Simulation summary

We ran r2SCAN+rVV10 on monoclinic P21/c Hf0.5Zr0.5O2 with 6.25% cation-site La doping and 1.56% of O sites vacant for charge compensation (polar-phase (001) in-plane lattice, ε_∥ = -2%, this phase in its lowest-energy epitaxial orientation, single quasirandom Hf15Zr15La2O63 supercell) and found that its effective coordination number around O is 3.3 and its mean interatomic distance from O to its bonded neighbors is 2.121 Å.